When Mg<sub>2</sub>VN<sub>3</sub> (space group Cmc2<sub>1</sub>) is calculated with r2SCAN, the electronic part of the relative permittivity at the r²SCAN level is 5.69.
We ran r2SCAN on AgIn<sub>2</sub>S<sub>3</sub>I (space group Cm) and found that its electronic part of the relative permittivity at the r²SCAN level is 5.74.
When Ca<sub>2</sub>PI (space group R-3m) is calculated with r2SCAN, the electronic part of the relative permittivity at the r²SCAN level is 5.45.
When NaBiSe<sub>2</sub> (space group R-3m) is calculated with r2SCAN, the electronic part of the relative permittivity at the r²SCAN level is 9.24.